Compound, Space group, Case, Method, "Near-Fermi-level density of states (DOS, window half-width ≈ 0.2 eV) [states/eV per atom]"
HfAuAl, P63/mmc, on the lattice of NbAuAl, r2SCAN+rVV10, 0.696